First-principles data

- Nb6AgPd3 (Amm2): r²SCAN bulk elastic modulus 179 GPa
- VNi7 (Fm-3m): r²SCAN (remark: doubtful) bulk elastic modulus 217 GPa